Simulation summary

PtNiGe<sub>2</sub> (platinum nickel germanide) in Pmc2<sub>1</sub>, (010) face, t<sub>film</sub> = 17.9 Å / PBE / average DOS within approximately ±0.2 eV of the Fermi level: 0.433 states/eV per atom
Cs<sub>4</sub>IrPtF<sub>12</sub> (cesium iridium platinum fluoride) in P-3m1 / PBE / maximum local spin moment: 0.505 Bohr magnetons
MoSi<sub>4</sub>C<sub>5</sub> in R3m / PET-MAD-S 1.6 (machine-learned potential) / c<sub>44</sub>: 102.3 GPa
Ti<sub>2</sub>HfCN<sub>2</sub> in I4/mmm, (110) face, t<sub>film</sub> = 6.6 Å / r²SCAN / work function Φ: 2.90 eV
ordered W<sub>0.5</sub>Mo<sub>0.5</sub>Te<sub>2</sub> in Pmn2<sub>1</sub>, ultrathin sheet, 1L / optB88-vdW (remark: doubtful: the result may have an error that comes from the set-up or the analysis) / work function Φ: 4.56 eV
Al<sub>2</sub>CS in R3m / PBE+D3(BJ) / calculated widest DOS gap near the Fermi level E<sub>F</sub>: 0.853 eV / calculated ε(lowest unoccupied) − ε(highest occupied): 0.853 eV
VPt<sub>2</sub>Se<sub>6</sub> (vanadium platinum selenide) in C2/m, ultrathin sheet, 1L / r2SCAN+rVV10 (remark: doubtful: the cell's symmetry or starting geometry may have kept it from a lower structure) / net magnetic moment μ: 0.11 μ_B/atom
CoCuSi<sub>2</sub> (cobalt copper silicide) in Pmc2<sub>1</sub>, substitutional platinum on the cobalt site, x_Pt = 25% / PBE / average DOS within approximately ±0.4 eV of the Fermi level: 0.323 states/eV per atom
Ru5Ir in R32, Cu substituting for Ir, 1 in 4 / r²SCAN / length of lattice vector a: 4.690 angstrom / c: 12.84 angstrom / ⟨d<sub>NN</sub>⟩ (dopant site, 12-fold coordination): 2.675 angstrom / volumetric strain based on volume per atom: -0.580 %
rock-salt lanthanum monoselenide, (001) face, t<sub>film</sub> = 18.3 Å / BLYP / work function Φ: 1.93 eV
LuNi2B2C in I4/mmm, (100) surface, 6.9 Å film / rev-vdW-DF2 / average DOS within approximately ±0.2 eV of the Fermi level: 0.503 states/eV per atom
WSSe in R3m, sheet, 4 layers / PBE+D3(BJ) (remark: doubtful) / work function Φ: 3.25 eV
TiNbRu<sub>2</sub> intermetallic in P4/mmm, (110) face, t<sub>film</sub> = 6.5 Å / PBEsol / surface energy per unit area: 2.57 J/m²
wurtzite aluminum nitride in P6<sub>3</sub>mc, neutral oxygen interstitial defect, 36-atom host supercell / HSE06@PBE / calculated widest DOS gap near the Fermi level E<sub>F</sub>: 5.381 eV / calculated ε(lowest unoccupied) − ε(highest occupied): 5.381 eV; vs observed: undoped AlN (wurtzite, P63mc): band gap = 6.2 eV (298 K)
TaNbC in P2/m, Cl substituting for C (next to 2 Nb and 4 Ta), under +1% of biaxial strain in the (001) plane ({10-10} on the underlying hexagonal axes), 25% Cl / PBEsol / length of lattice vector a: 4.981 angstrom / b lattice parameter: 3.133 angstrom / c: 5.522 angstrom / ⟨d<sub>NN</sub>⟩ (dopant site, 6-fold coordination): 2.335 angstrom / volumetric strain based on volume per atom: 3.545 %
zinc-blende aluminum phosphide, (110) face, t<sub>film</sub> = 3.9 Å / PET-MAD-S 1.6 (machine-learned potential) / surface energy per unit area: 0.79 J/m²